DFT results

Pb3BaS2O10 [Cm]; PBE; hole conductivity effective mass (directional harmonic mean) 2.579 m_0; formation energy referenced to the C2/m phases of Pb2SO5 and Ba2SO5 -30.74 meV per atom
ordered Sc0.5Al0.5N [Cm]; PBE (remark: doubtful); hole conductivity effective mass (directional harmonic mean) 1.476 m_0
In4AlGaP3As3 [Cm]; PBEsol; hole conductivity effective mass (directional harmonic mean) 0.086 m_0; formation energy referenced to the Cm phases of In4Ga2P3As3 and In4Al2P3As3 0.137 meV per atom
Al3Ga3Sb5P [Cm]; PBEsol; hole conductivity effective mass (directional harmonic mean) 0.112 m_0; formation energy referenced to the Cm phases of GaAlP2 and GaAlSb2 36.60 meV per atom
ordered Na0.5Li0.5Ta0.5Nb0.5O3 [R3]; PBE; hole conductivity effective mass (directional harmonic mean) 2.954 m_0; Hill shear modulus 56.39 GPa; VRH Young's modulus 142.9 GPa; elastic modulus C11 187.4 GPa; elastic modulus C12 50.98 GPa; elastic modulus C13 60.02 GPa
InAlSc4N6 [Cmmm]; LDA (remark: doubtful: the gap is so narrow that the bands may be inverted); hole conductivity effective mass (directional harmonic mean) 0.491 m_0
AlIn2PAs2 [Cm]; LDA; hole conductivity effective mass (directional harmonic mean) 0.119 m_0; Hill shear modulus 34.49 GPa; VRH Young's modulus 88.84 GPa; Poisson's ratio νH in the Hill approximation 0.288; Vickers hardness predicted by an empirical model 5.207 GPa
CdI2-type HfS2; rev-vdW-DF2; hole conductivity effective mass (directional harmonic mean) 0.645 m_0
Ga4In2P3As3 [Cm]; r2SCAN; hole conductivity effective mass (directional harmonic mean) 0.179 m_0; formation energy referenced to the P3m1 phases of In2PAs and Ga2PAs 6.975 meV per atom
InGa2N3 [Cmc21]; PBE; hole conductivity effective mass (directional harmonic mean) 0.322 m_0
Ge2SSe [P21/m]; r2SCAN; hole conductivity effective mass (directional harmonic mean) 0.453 m_0
ordered Sn0.5Si0.5O2 [C222_1]; PBEsol (remark: doubtful); hole conductivity effective mass (directional harmonic mean) 3.811 m_0
GaAl5Sb2As4 [P3m1]; r2SCAN+D3(BJ); hole conductivity effective mass (directional harmonic mean) 0.225 m_0
Li2CS2O [Cc]; PBE (remark: doubtful); hole conductivity effective mass (directional harmonic mean) 2.705 m_0
Cs2PdPt2Se4 [Fmmm]; rev-vdW-DF2; hole conductivity effective mass (directional harmonic mean) 0.803 m_0; formation energy referenced to the Fmmm phases of Cs2Pd3Se4 and Cs2Pt3Se4 -3.410 meV per atom
Ga9In3Te2SeS9 [P31m]; PBE+D3(BJ); hole conductivity effective mass (directional harmonic mean) 0.307 m_0; formation energy referenced to the P3m1 phases of InGa3SeS3 and InGa3TeS3 -2.990 meV per atom
rock-salt BaS [Fm-3m]; WC; hole conductivity effective mass (directional harmonic mean) 0.550 m_0
SnPb3I8 [P2/m]; r2SCAN+D3(BJ); hole conductivity effective mass (directional harmonic mean) 1.139 m_0
In2MgSe4 [R-3m]; r2SCAN; hole conductivity effective mass (directional harmonic mean) 1.641 m_0
beta-HfNI, ultrathin sheet, 1 monolayer; LDA; hole conductivity effective mass (directional harmonic mean) 0.420 m_0
δ-GaSe, ultrathin sheet, 3 monolayers; GLLB-SC; hole conductivity effective mass (directional harmonic mean) 1.826 m_0
WSSe [P-3m1]; PBEsol; hole conductivity effective mass (directional harmonic mean) 0.721 m_0
2H-GaS, ultrathin sheet, 2 monolayers; r2SCAN+D3(BJ) (remark: doubtful); hole conductivity effective mass (directional harmonic mean) 4.328 m_0
Al4YN5 [Immm]; PBEsol; hole conductivity effective mass (directional harmonic mean) 0.450 m_0